First-principles data

## Cl_i defect in amorphous In-Ga-Zn oxide, cation ratio In:Ga:Zn = 5:1:6, charge -1, as a chloride ion, with Cl bonded to Zn at 2.34 Å, Zn at 2.43 Å, Zn at 2.51 Å
DFT-r2SCAN results
remark: a learned potential made the glass
largest harmonic vibrational wavenumber with only the defect atoms free to move: 265 1/cm
Bader charge on that Cl atom: -0.68 e

## Cl on O's site in amorphous InGaZnO4 (cooled at 270 K/ps), charge +1, as a chloride ion, with Cl bonded to Ga at 2.32 Å, Ga at 2.33 Å, In at 2.93 Å
DFT-r2SCAN results
remark: a learned potential made the glass
largest harmonic vibrational wavenumber with only the defect atoms free to move: 314 1/cm
Bader charge on that Cl atom: -0.63 e

## substitutional F on the O site in amorphous In-Zn-O (In:Zn = 1:2), charge +1, as a fluoride ion, with F bonded to In at 2.14 Å, Zn at 2.20 Å, In at 2.30 Å
DFT-r2SCAN results
remark: a learned potential made the glass
largest harmonic vibrational wavenumber with only the defect atoms free to move: 394 1/cm
Bader charge on that F atom: -0.81 e

## Cl_i defect in amorphous In-Ga-Zn oxide, cation ratio In:Ga:Zn = 1:2:1, charge -1, as a chloride ion, with Cl bonded to Zn at 2.30 Å, In at 2.82 Å
DFT-r2SCAN results
remark: a learned potential made the glass
largest harmonic vibrational wavenumber with only the defect atoms free to move: 296 1/cm
Bader charge on that Cl atom: -0.70 e